When Zn8Au24Th4Ba11Cs in P6/mmm (temperature: 1200) is calculated with PET-MAD, the thermal expansion anisotropy (α_max − α_min along the cell axes) from 300 K to 1200 K in MD with a universal potential is 4.8 ppm/K.

We ran PET-MAD on BaHf6N9 in R-3 (temperature: 1200) and found that its thermal expansion anisotropy (α_max − α_min along the cell axes) from 300 K to 1200 K in MD with a universal potential is 3.2 ppm/K.